TiSiN₂O [Cc], (010) surface plane, film 5.8 angstroms in thickness by PBEsol -> theoretical band gap 1.96 eV
Sc₂Au₂SnGe [P-4m2] by r2SCAN -> shear modulus (Hill average) 48.67 GPa, Young's modulus (Hill average) 126.2 GPa, energy of mixing from ScAuSn and ScAuGe in the F-43m structure 14.76 meV/atom, Poisson's ratio (Hill average) 0.297, longitudinal speed of sound in a polycrystal 4.389 km/s, transverse speed of sound in a polycrystal 2.359 km/s
rock-salt CsCl [Fm-3m] by HSE06 -> theoretical widest gap near the Fermi level 6.096 eV, theoretical gap between filled and empty levels 6.096 eV [experiment: CsCl (Pm-3m): band gap = 8.0 eV]
Sn₇ZnO₈ [Cm], two-dimensional structure, 1 ML by SevenNet-0+D3(BJ) (machine-learned potential) (remark: doubtful: it relaxed to a cell whose proportions differ from the given one's by over 8%) -> formation energy -1.26 eV/atom